Formula & Symmetry & Method & Volume-normalised absorption cross-section of a small spherical particle in water over 400–700 nm [μm²/μm³] & Volume-normalised absorption cross-section of a small spherical particle in water over 700–1350 nm [μm²/μm³] \\
\hline
VWMo₆ & P4/mmm, #123 & r2SCAN meta-GGA & 9.6 & 4.0 \\
BaInSn & Imm2 & r2SCAN meta-GGA & 14 & 4.3 \\
Ba3Pd2Ga2 & Immm & r2SCAN meta-GGA & 26 & 6.2 \\
Zr₅Si₂Se₂ & Cmce, #64 & r2SCAN meta-GGA & 17 & 5.3 \\